Q: What does r2SCANh give for V2TaFeO8 in P2/m?
A: The band gap calculated with the r2SCANh hybrid functional is 1.43 eV and the r²SCANh direct–fundamental gap difference is 0.23 eV.